DFT results

adsorbate-free Cu (111) facet, surface Cu atom (bonded to 9 Cu, and to S of the adsorbate; 0.1 Å above the adsorbate-free surface's top heavy atom; one of 2 alike) beside the adsorbed product of the step EtSH → SEt* + H* (EtSH dissociates at a bond to H), adsorption density 1.14 nm⁻² / r2SCAN+rVV10 (remark: the product may have lower forms) / shortest bond length Cu-Cu 2.48 Å / longest bond length Cu-Cu 2.62 Å / bond length Cu-S (to the adsorbate) 2.25 Å